Simulation summary

Task: estimate the PBE result for AuCuF₂ [No. 160] (at 1.5 GPa) (remark: doubtful).
Answer: N(E) within ~0.2 eV of E_F 0.744 states/eV per atom and spin polarisation near the Fermi level -58.49 %

Task: estimate the GFN1-xTB (tight binding) result for SnGe5Si2 [R3m] (at 1.5 GPa).
Answer: N(E) within ~0.2 eV of E_F 0.059 states/eV per atom

Task: estimate the r2SCAN result for ZrPdTe2S2 [P2/m] (on the lattice of PtPdTe2S2).
Answer: N(E) within ~0.2 eV of E_F 0.219 states/eV per atom

Task: estimate the LDA result for a two-dimensional structure of IrAsI (-1.5% biaxial strain in its plane).
Answer: N(E) within ~0.2 eV of E_F 0.826 states/eV per atom, strain energy E_s 5.536 meV per atom and avg. in-plane σ_2D (tension > 0) -1.367 N/m

Task: estimate the PBEsol result for Ag₅CdPb₂ [No. 25].
Answer: N(E) within ~0.2 eV of E_F 0.277 states/eV per atom

Task: estimate the optB86b-vdW result for ZrTaTi₂Si₄ [No. 47].
Answer: N(E) within ~0.2 eV of E_F 0.556 states/eV per atom

Task: estimate the LDA (VWN) result for rock-salt SnSb [Fm-3m] (+2.4% biaxial strain in the (001) plane, other dimensions held).
Answer: N(E) within ~0.2 eV of E_F 0.496 states/eV per atom and Fermi-surface average of v_F 12.76 10⁵ m/s

Task: estimate the r2SCAN result for HfTi₃N₄ [No. 12] (-3% biaxial strain in the (100) plane, other dimensions held).
Answer: N(E) within ~0.2 eV of E_F 0.372 states/eV per atom and average in-plane normal stress (+ tensile, − compressive) -22.92 GPa